Simulation summary

| Formula | Symmetry | Theory | Result |
|---|---|---|---|
| Zr4Zn2S | C2/m | r²SCAN | (ρλ)_max (worst transport axis) 20.2 ×10⁻¹⁶ Ω m² |
| Sr3Au3Zn2 | Cmcm | r²SCAN | density of states at the Fermi level 0.54 per eV per atom |
| Y6GeP2Se3 | C2/m | r²SCAN | barycentre of the filled part of the P 3p band referenced to the Fermi energy -3.33 eV; n(Se 4p) per atom summed over filled states 4.7; barycentre of the filled part of the Se 4p band referenced to the Fermi energy -4.65 eV |
| Ta3Nb2B6 | Cmmm | r²SCAN | interband contribution to ε2 at 3 eV 15; interband contribution to ε2 at 5 eV 12 |
| Nb5Ge3B | P63/mcm | r²SCAN | n(Nb 4d) per atom summed over filled states 4.3; barycentre of the filled part of the Nb 4d band referenced to the Fermi energy -2.95 eV; n(Ge 4s) per atom summed over filled states 1.2; barycentre of the filled part of the Ge 4s band referenced to the Fermi energy -9.77 eV; n(Ge 4p) per atom summed over filled states 2.8; barycentre of the filled part of the Ge 4p band referenced to the Fermi energy -3.85 eV |
| C26H16N4O4 | P-1 | r2SCAN+rVV10 shifted to the HSE06 gap | RI (long-wavelength limit) 1.94; clamped-ion dielectric permittivity ε(∞) 3.76; n at 589 nm 2.10; zero-frequency electronic birefringence Δn(0) 0.406; birefringence at a wavelength of 589 nm 0.617; energy at which direct absorption first reaches 1 per micrometre 2.42 eV |
| ZrFe | Pm-3m | r²SCAN | interband contribution to ε2 at 3 eV 20; interband contribution to ε2 at 5 eV 14 |
| AsOF3 | P1 | r2SCAN+rVV10 | hydrostatic pressure coefficient of the energy gap -99.2 meV/GPa; calculated ∂Eg/∂(ln V) 1.51 eV; calculated slope of the minimum direct gap vs. ln(V/V0) 1.51 eV; inverse volume compressibility 15.2 GPa |
| SrMg3GeN4 | I4_1/a | HSE06 | calculated electronic band gap 3.42 eV |
| Ta2PdTe5 | Cmcm | r2SCAN+rVV10 | n(Te 5p) per atom summed over filled states 4.2; barycentre of the filled part of the Te 5p band referenced to the Fermi energy -3.22 eV |
| C34H26F2N10O4Pd | P-1 | HSE06 | calculated smallest valence-to-conduction band separation at the same k-point 2.12 eV; calculated band gap including spin-orbit coupling 2.12 eV |
| YbHgPb | P63/mmc | r²SCAN | electric field gradient Vzz at Pb -2.80 ×10²¹ V/m²; electric field gradient asymmetry η at the lead nucleus 0.00 |